HNMe2 adsorbed on bare NiAl(110), molecular adsorbate, areal density 1.08 nm⁻² / r2SCAN+rVV10 / minimum N-Al distance between adsorbate N and surface Al 2.11 angstrom / largest change in carbon-nitrogen bond length on adsorption 0.024 angstrom / largest change in carbon-hydrogen bond length on adsorption -0.010 angstrom / largest change in nitrogen-hydrogen bond length on adsorption 0.010 angstrom
CH₃CH(CH₃)NC(CH₃)N adsorbed on the Al/Co-terminated CoAl(110) surface / rev-vdW-DF2 / nearest surface Al distance from adsorbate N 1.89 angstrom / nearest surface Co distance from adsorbate N 1.94 angstrom / maximum C–C bond distance in the adsorbate 1.53 angstrom / length of the longest C-N bond within the adsorbed species 1.47 angstrom
N(CH₃)₂ on oxygen-covered, Al-terminated θ-CuAl₂(001) (O coverage 13.7 nm⁻²), A = 1.46 nm² / rev-vdW-DF2 (remark: the surface itself rearranges; the layer rearranges into a lower form than its reference; the layer has a lower arrangement that the search missed; may include a further rebuilding of the surface) / nearest surface Al distance from adsorbate N 1.98 angstrom / C-H bond length of the adsorbed species 1.10 angstrom / C-N bond length of the adsorbed species 1.49 angstrom
N(CH₃)₃ adsorbed on the Al/Rh-terminated RhAl(110) surface / rev-vdW-DF2 / nearest surface Al distance from adsorbate N 2.20 angstrom / C-N bond length of the adsorbed species 1.48 angstrom